First-principles data

hydrogenated amorphous silicon carbonitride (SiCN:H) with 21% H (modelled as Si46N32C26H28), reaction Si-C + H2 → Si-H + H-C of one molecule with one Si-C bond, at one 2.09 Å bond picked for a low transition state, with the attacked Si bonded to 2 N and 2 C, and the leaving C to 1 H and 3 Si at angles of 101°, 111° and 129° to the bond, at the transition state
functional: r2SCAN+rVV10
remark: the glass is a bond-switching model; other bonds change too
imaginary wavenumber with the rest of the glass held still: 859 cm-1
distance from the attacked Si to the leaving C: 2.63 Å
distance from the attacked Si to the molecule's attacking H: 1.76 Å
distance from the molecule's attacking H to the transferred H: 0.90 Å
distance from the leaving C to the transferred H: 1.67 Å

trigonal LiNbO3, Ag substituting for Li (Ag_Li)
functional: HSE06
remark: a less sure level; less sure for a partly filled d or f shell; a charge may not be stable; the host's gap is unsure
transition level above valence band (+1/0): 1.76 eV
transition level below conduction band (+1/0): 3.37 eV

amorphous 3:2:1 indium-gallium-zinc oxide, Ga atom (neighbours O at 1.81, 1.81, 1.86 and 1.94 Å; nearest metal Zn at 3.11 Å; 3.5 Å from the defect) at an O vacancy (charge +2; the missing O was bonded to 1 In and 2 Ga; nearest metals In at 1.9 Å, Ga at 2.2 Å, Ga at 2.7 Å, Ga at 3.4 Å and Ga at 3.5 Å)
functional: HSE06 ΔSCF on r2SCAN geometries
remark: not checked against measurements; a learned potential made the glass; includes a lasting rearrangement of the glass; without the cell's charged background, about 0.2 eV higher per unit of positive charge
core-level Ga 2p binding-energy shift (relative to its element's mean in the defect-free film): -0.71 eV

alpha-quartz SiO2 (P3221), Ge on Si's site next to N on O's site, in its lowest form at each charge
functional: r2SCAN
remark: its two charges lie on unlike sites or axes; not checked against measurements
transition level above valence band (+1/0): 0.36 eV
pressure coefficient of the transition level's height above the valence band (+1/0): 8 meV/GPa
pressure coefficient of the transition level's depth below the conduction band (+1/0): 85 meV/GPa

4H-SiC (P6_3mc), C-Mg pair (C_i–Mg_Si), 4H polytype, charge -1, spin 1/2, on the quasi-cubic site of Si, about Cs symmetry, nucleus: Si with 5 C at 1.85 to 1.95 Å, 1.95 Å from the atom with the most spin
functional: HSE06
remark: the isotropic part lacks core polarization
isotropic ²⁹Si hyperfine coupling a: 35.6 MHz
axial ²⁹Si hyperfine coupling b (A∥ = a + 2b): -2.24 MHz

one Ga atom on free-standing monolayer 1H-TaS2 with O in place of one S of the upper face
functional: rev-vdW-DF2
remark: not checked against measurements
barrier to pass through the sheet from where it lands (from above): 4.42 eV
barrier to pass through the sheet from where it lands (from below): 4.37 eV

Al(CH3)3 adsorbed on Al/Ni-terminated NiAl(110) precovered with 2.4 dmap per nm², 1.64 nm² cell, dmap: 1-dimethylamino-2-propoxide
functional: optB88-vdW//rev-vdW-DF2
remark: the same calculation in rev-vdW-DF2 missed its lab check on clean surfaces; the layer has a lower arrangement that the search missed; the clean surface's cell may differ in width; it binds differently on the clean surface
change in adsorption energy from the clean surface (positive if weaker): 0.38 eV

Fe_6/Si(100)-p(2×2), clean, asymmetric dimers, lowest form found, unreacted with the surface
functional: rev-vdW-DF2
remark: the same calculation in r2SCAN+rVV10 missed its lab check; an atom lies within the surface; the lowest form lies wholly beneath the top layer; a larger cell may hold a lower, longer shape; a cluster reacted with the surface in this method; its magnetic state differs between methods; the flat form isn't level
energy per atom relative to the bulk metal: 0.42 eV
binding energy per atom against free atoms (positive if bound): 4.62 eV

pristine (-111) facet of m-HfO2, Cl atom (bonded to Mo; 2.4 Å above the adsorbate-free surface's top heavy atom) of intact adsorbed MoOCl4, coverage 0.76 per nm²
functional: r2SCAN on r2SCAN+rVV10 geometries
Bader charge of Cl (ground state): -0.45 e
Bader charge of Cl (with the core hole, counting its charge): 0.11 e
adsorbate's gain of Bader electrons with the core hole (which overstates the charge transfer): 0.23

wurtzite ZnO (P6_3mc), Mg interstitial (Mg_i), charge +2
functional: r2SCAN
remark: rough, as an atom is too loosely held to be harmonic
on-site force constant of Mg (softest direction): 10.3 eV/Å²
on-site force constant of Mg (intermediate direction): 11.3 eV/Å²
on-site force constant of Mg (stiffest direction): 14.0 eV/Å²

an adlayer of PtCp on Pt(111), 1.69 nm² cell
functional: rev-vdW-DF2
remark: at best metastable in rev-vdW-DF2; a forced packing, past saturation
work function (5.9 per nm²): 4.65 eV
mean Bader charge per adsorbate (5.9 per nm²): 0.03 e

nitrogen interfacial diffusion at the coincidence-lattice interface of Ru(0001) against Ti-terminated TiN(111), matched at 16:13 surface cells, rotated by 13.9°, TiN strained by 0.3% and 0.3%
functional: RPBE
remark: the same calculation in r2SCAN missed its lab check; an idealized interface
migration barrier of the interstitial N (along [2-1-10]): 2.30 eV
migration barrier of the interstitial N (along [01-10]): 2.30 eV

Si–C acid hydrolysis by H3O⁺(aq) in SiC or SiCO modeled as a SiF3-CH2CH2SiH3 cluster, 3 further explicit waters, etchant at 1 mol/L, associative path
functional: ωB97M-V/C-PCM//B3LYP-D4
remark: this method missed its lab check; probably too high, as the hydronium must stay beside the bond
Gibbs energy of the reactant complex relative to the separated reactants (25 °C): 44.7 kJ/mol
Gibbs energy of the intermediate relative to the separated reactants (adduct, 25 °C): 85.3 kJ/mol
Gibbs energy of the second transition state relative to the separated reactants (Si-O forms, Si-C breaks and 2 H transfers, 25 °C): 197.1 kJ/mol
Gibbs energy of the product complex relative to the separated reactants (25 °C): -22.5 kJ/mol

a parallel bilayer of CdI2-type ZnBr2 on ZrSe2 sliding from AbC AbC to AbC BcA stacking, sites lettered from the bottom, anions in capitals, strained to a common lattice
functional: r2SCAN+rVV10
remark: not checked against measurements
lattice constant: 3.764 Å
biaxial strain of the ZrSe2 layer: -0.73 %
biaxial strain of the CdI2-type ZnBr2 layer: 1.07 %
change in the electrostatic potential step (vacuum above minus below): -46.9 mV
switchable 2D polarization (half the magnitude of the change in the vertical dipole per area): 0.208 pC/m
interlayer binding energy (in AbC AbC stacking): 14.68 meV/Å²

gaseous InMe2(NMe3), name: dimethyl(trimethylamine)indium
functional: G0W0@ωB97X-D3(BJ)//ωB97X-D3(BJ)
remark: not checked against measurements
binding energy of occupied level 7 (counted from the highest, with levels of like energy grouped): 12.2 eV
binding energy of occupied level 8 (counted from the highest, with levels of like energy grouped): 13.0 eV
binding energy of occupied level 9 (counted from the highest, with levels of like energy grouped): 13.2 eV
binding energy of occupied level 10 (counted from the highest, with levels of like energy grouped): 13.7 eV
binding energy of occupied level 11 (counted from the highest, with levels of like energy grouped): 14.0 eV
binding energy of occupied level 12 (counted from the highest, with levels of like energy grouped): 14.8 eV

Ru2Al3 (I4/mmm), P interstitial (P_i), under 1 bar of P2, if no compound forms
functional: RPBE on rescaled r2SCAN geometries
remark: not checked against measurements
log10 of the solubility in P atoms per host atom (100 °C): -27.8
log10 of the solubility in P atoms per host atom (400 °C): -17.8
log10 of the solubility in P atoms per host atom (800 °C): -13.2